According to HISS, a near-interface Si dangling bond with three N back-bonds at Si3N4 on both polar faces of GaN (1.0 Å into the amorphous Si3N4 from interface 2, the N face, (000-1), of GaN against Si3N4, total charge 0, reaction: Si• + H2S → Si-SH + H) (remark: one path at one site in one model; the bonds that change differ from those named; the end was held apart, and is no minimum; the path dips below its end; not checked against measurements) has an energy of the final state relative to the neutral dangling bond alone and H2S in the gas of 1.48 eV.